Q: What does r2SCAN+U give for triclinic MgFe3Cr2V(PO4)6 [P1]?
A: The shortest P–O distance is 1.50 angstrom, the shortest Fe–O distance is 1.87 angstrom, the shortest V–O distance is 1.92 angstrom, the shortest Mg–O distance is 2.04 angstrom and the shortest Cr–O distance is 2.06 angstrom.

Task: estimate the DFT (r2SCAN) result for orthorhombic ZrTi2Bi [Cmcm].
Answer: NN Ti–Ti separation 2.83 angstrom, shortest Ti–Bi distance 2.95 angstrom and shortest Zr–Bi distance 2.99 angstrom

Task: estimate the DFT (r2SCAN) result for tetragonal Zr2PtGa8 [P4/mmm].
Answer: shortest Pt–Ga distance 2.54 angstrom, NN Ga–Ga separation 2.84 angstrom and shortest Zr–Ga distance 2.87 angstrom

Q: What does DFT (r2SCAN) give for hexagonal MnCoSi?
A: The shortest Co–Si distance is 2.27 angstrom and the NN Mn–Mn separation is 2.60 angstrom.

Task: estimate the DFT (r2SCAN) result for tetragonal Y2CrGaC [P4/mmm].
Answer: shortest Cr–C distance 1.96 angstrom, shortest Y–C distance 2.48 angstrom and shortest Y–Ga distance 3.16 angstrom

Task: estimate the DFT (r2SCAN) result for tetragonal MgPd4Zn2Ge [P4/mmm].
Answer: shortest Pd–Ge distance 2.63 angstrom, shortest Pd–Zn distance 2.63 angstrom and shortest Mg–Pd distance 2.70 angstrom

Q: What does DFT (r2SCAN) give for tetragonal Sr2NiCu3Ge4 [P-4m2]?
A: The shortest Cu–Ge distance is 2.43 angstrom, the shortest Ni–Ge distance is 2.43 angstrom and the shortest Sr–Cu distance is 3.24 angstrom.

Q: What does DFT (r2SCAN) give for rhombohedral LaMg2Au4Zn [R-3m]?
A: The shortest Au–Zn distance is 2.71 angstrom, the shortest Mg–Au distance is 2.75 angstrom and the shortest La–Au distance is 3.19 angstrom.

Task: estimate the DFT (r2SCAN) result for Co4Si [I4/m].
Answer: shortest Co–Si distance 2.43 angstrom

Q: What does DFT (r2SCAN) give for rhombohedral Cs6CaF8 [R-3]?
A: The shortest Ca–F distance is 2.28 angstrom and the shortest Cs–F distance is 2.92 angstrom.

Q: What does r2SCAN+rVV10 give for monoclinic Rb2KScBr6 [C2/m]?
A: The shortest Sc–Br distance is 2.64 angstrom, the shortest K–Br distance is 3.14 angstrom and the shortest Rb–Br distance is 3.44 angstrom.

Task: estimate the DFT (r2SCAN) result for tetragonal ErPt2Si2 [P4/nmm].
Answer: shortest Pt–Si distance 2.36 angstrom and shortest Er–Si distance 3.14 angstrom

Q: What does r2SCAN+U give for rhombohedral Li2AcPuO6 [R-3]?
A: The shortest Li–O distance is 1.96 angstrom, the shortest Pu–O distance is 2.00 angstrom and the shortest Ac–O distance is 2.51 angstrom.

Task: estimate the DFT (r2SCAN) result for MnPt3Zn4 [I4/mmm].
Answer: shortest Pt–Zn distance 2.59 angstrom and shortest Mn–Zn distance 2.66 angstrom

Q: What does DFT (r2SCAN) give for orthorhombic Ba2HgF8 [Immm]?
A: The shortest Hg–F distance is 2.00 angstrom, the NN F–F separation is 2.56 angstrom and the shortest Ba–F distance is 2.64 angstrom.

Q: What does DFT (r2SCAN) give for tetragonal BaCoAl6 [P4/mmm]?
A: The shortest Co–Al distance is 2.51 angstrom, the NN Al–Al separation is 2.60 angstrom and the shortest Ba–Al distance is 3.31 angstrom.

Task: estimate the DFT (r2SCAN) result for K2LaNb5O15 [P4/mbm].
Answer: shortest Nb–O distance 1.89 angstrom, shortest La–O distance 2.64 angstrom and shortest K–O distance 2.81 angstrom

Task: estimate the DFT (r2SCAN) result for rhombohedral ErAu3Al7 [R-3c].
Answer: shortest Au–Al distance 2.57 angstrom and shortest Er–Au distance 3.22 angstrom

Q: What does r2SCAN+U give for tetragonal AcCrO4 [I41/amd]?
A: The shortest Cr–O distance is 1.70 angstrom and the shortest Ac–O distance is 2.57 angstrom.

Task: estimate the DFT (r2SCAN) result for monoclinic AgBiVO5 [C2/c].
Answer: shortest V–O distance 1.71 angstrom, shortest Bi–O distance 2.12 angstrom and shortest Ag–O distance 2.23 angstrom

Q: What does DFT (r2SCAN) give for SrAg6Au6 [Immm]?
A: The NN Au–Au separation is 2.76 angstrom, the NN Ag–Ag separation is 2.77 angstrom, the shortest Ag–Au distance is 2.78 angstrom and the shortest Sr–Ag distance is 3.39 angstrom.

Task: estimate the r2SCAN+U result for rhombohedral Ba2SrCo2O6 [R-3m].
Answer: shortest Co–O distance 1.76 angstrom, shortest Sr–O distance 2.46 angstrom and shortest Ba–O distance 2.71 angstrom

Q: What does r2SCAN+rVV10 give for Na2PtBr4 [I4/mmm]?
A: The shortest Pt–Br distance is 2.44 angstrom and the shortest Na–Br distance is 3.16 angstrom.

Task: estimate the DFT (r2SCAN) result for tetragonal ordered Hf0.5Zr0.5Rh2Zn [P4/mmm].
Answer: shortest Hf–Rh distance 2.70 angstrom, shortest Rh–Zn distance 2.70 angstrom and shortest Zr–Rh distance 2.71 angstrom

Q: What does DFT (r2SCAN) give for tetragonal Rb2CuF6 [I4/mmm]?
A: The shortest Cu–F distance is 1.75 angstrom and the shortest Rb–F distance is 2.97 angstrom.

Q: What does DFT (r2SCAN) give for cubic Ba2PuTaO6 [Fm-3m]?
A: The shortest Ta–O distance is 1.99 angstrom, the shortest Pu–O distance is 2.30 angstrom and the shortest Ba–O distance is 3.04 angstrom.

Q: What does DFT (r2SCAN) give for tetragonal VNi6Ga [P4/mmm]?
A: The NN Ni–Ni separation is 2.46 angstrom, the shortest V–Ni distance is 2.46 angstrom and the shortest Ni–Ga distance is 2.49 angstrom.

Task: estimate the r2SCAN+rVV10 result for C4H14Cl2N2Pd [P21/c].
Answer: shortest N–H distance 1.02 angstrom, shortest H–C distance 1.09 angstrom, shortest N–Pd distance 2.05 angstrom and shortest Pd–Cl distance 2.32 angstrom

Task: estimate the r2SCAN+rVV10 result for rhombohedral La6SeBr8 [R-3].
Answer: shortest La–Se distance 2.93 angstrom and shortest La–Br distance 3.00 angstrom

Task: estimate the DFT (r2SCAN) result for Ba3Zn4 [Cmcm].
Answer: NN Zn–Zn separation 2.56 angstrom and shortest Ba–Zn distance 3.34 angstrom

Q: What does DFT (r2SCAN) give for orthorhombic Ca2MnCrN4 [Pmmn]?
A: The shortest Cr–N distance is 1.74 angstrom, the shortest Mn–N distance is 1.98 angstrom and the shortest Ca–N distance is 2.36 angstrom.

Q: What does DFT (r2SCAN) give for tetragonal HfPdIn5 [P4/mmm]?
A: The shortest Pd–In distance is 2.78 angstrom, the NN In–In separation is 3.03 angstrom and the shortest Hf–In distance is 3.10 angstrom.